| Compound | Symmetry | Case | Theory | Remark | Result |
|---|---|---|---|---|---|
| KC2N2I | C2/m | +1% uniaxial strain along [010] | PBEsol | - | E(ε) − E(0) 0.036 meV per atom; uniaxial stress (tension positive) 0.078 GPa |
| laitakarite (Bi₄Se₃) | #166 | ε = +2.4% along [112̄0], all other strain components zero | r2SCAN+D3(BJ) | - | E(ε) − E(0) 4.349 meV per atom; uniaxial stress (tension positive) 1.849 GPa |
| MnAl2Ge | Cmcm | +3% biaxial strain in the (010) plane, other dimensions held | PBEsol | doubtful | E(ε) − E(0) 22.17 meV per atom |
| In₅P₃Sb₂ | #44 | (001) biaxial strain, ε = +4.5% | GAM | - | E(ε) − E(0) 24.05 meV per atom; average in-plane stress (tensile positive) 2.651 GPa |